With SevenNet-l3i5+D3(BJ) (machine-learned potential), we obtain for TlKCdO2 [I4mm, #107] (remark: doubtful: it relaxed to a cell whose proportions differ from the given one's by over 8%) a highest zone-centre vibration of the computed cell of 577.1 cm⁻¹. With PET-OMAD-S (machine-learned potential), we obtain for Ba2MgCu3Sb2P2 [Pmm2, #25] (1/1 SL) a highest zone-centre vibration of the computed cell of 304.5 cm⁻¹. With EAM (force field), we obtain for WPt2Co [Cmcm, #63] a highest zone-centre vibration of the computed cell of 219.4 cm⁻¹. With PET-OMAD-S (machine-learned potential), we obtain for Pb3SnSe2S2 [Pmm2] (1 + 1 superlattice) (remark: doubtful) a highest zone-centre vibration of the computed cell of 187.7 cm⁻¹. Calculations on Ti6AgAu [Pm-3, #200] (1/1 SL) with EAM (force field) yield a highest zone-centre vibration of the computed cell of 371.2 cm⁻¹. Calculations on LaNiSnGe [Cmcm, #63] with PET-OMat-S (machine-learned potential) yield a highest zone-centre vibration of the computed cell of 232.3 cm⁻¹. With DFT-HSE06, we obtain for SrHgBi [P6_3mc, #186] (remark: doubtful) a highest zone-centre vibration of the computed cell of 123.3 cm⁻¹. Calculations on SrCaPt4Sb4 [P4mm] (1 + 1 superlattice) with PET-MAD-S 1.6 (machine-learned potential) yield a highest zone-centre vibration of the computed cell of 192.6 cm⁻¹. Calculations on CaMgSn2O6 [Amm2, #38] (1/1 SL) with DFT-PBEsol yield a highest zone-centre vibration of the computed cell of 666.7 cm⁻¹. Calculations on Nb3Si [Pmmn, #59] with PET-MAD-S 1.6 (machine-learned potential) yield a highest zone-centre vibration of the computed cell of 322.4 cm⁻¹. Calculations on Ta2CoAgCu4 [Pmm2, #25] (1/1 SL) with SevenNet-0 (machine-learned potential) yield a highest zone-centre vibration of the computed cell of 232.4 cm⁻¹. Calculations on Hg2SnGeAs4 [I-4, #82] with MACE-MPA-0 (machine-learned potential) yield a highest zone-centre vibration of the computed cell of 216.3 cm⁻¹. With MACE-MPA-0 (machine-learned potential), we obtain for KRbInCuCl6 [F-43m, #216] (1/1 SL) a highest zone-centre vibration of the computed cell of 259.0 cm⁻¹. With PET-OMat-S (machine-learned potential), we obtain for NbNi [Pmma, #51] a highest zone-centre vibration of the computed cell of 248.4 cm⁻¹.